{"formula": "Co4NiCu2", "sg": "R3m", "case": "(11-20) surface, 3.7 Å film", "xc": "DFT-PBEsol", "density of states within about 0.2 eV of the Fermi energy [states/eV per atom]": 1.181, "largest single-site spin moment (m_max) [μ_B]": 1.922}